Calculated properties

[HSE] hexagonal LiSm₃SnS₇ (space group P6₃, no. 173) (remark: 4f moments left out): magnetic moment = 0.00 Bohr magnetons per atom
[r²SCAN] half-Heusler TiNiGe (space group F4̄3m, no. 216): volume = 14.8 Å^3/atom
[r²SCAN] tetragonal indium monoxide (space group I4/mmm, no. 139): crystal density = 5.98 g cm⁻³, energy relative to competing phases = -7 meV atom⁻¹
[r²SCAN] hexagonal Pd₂Be₁₇ (space group P6̄m2, no. 187): magnetic moment = 0.00 Bohr magnetons per atom